Calculated properties

compound; space group; theory; result
Li3AgPu2S6; C2/m; DFT-r2SCAN; "calculated direct gap Eg^dir 0.44 eV; calculated band-gap energy (incl. SOC) 0.32 eV"
Ca5GeBi2; Pnma; r2SCAN+rVV10; "mean Bader basin volume V_Bader of Ca 16.5 Å3; mean Bader basin volume V_Bader of Ge 50.7 Å3; mean Bader basin volume V_Bader of Bi 57.2 Å3"
HfTa4Mn5; P4/mmm; DFT-r2SCAN; "mean Bader effective charge QB of Hf 1.16 e; mean Bader effective charge QB of Ta 0.72 e; mean Bader effective charge QB of Mn -0.81 e"
rock-salt erbium monoantimonide; Fm-3m; r2SCAN+rVV10; "ε2^inter(3 eV) 11; ε2^inter(5 eV) 13"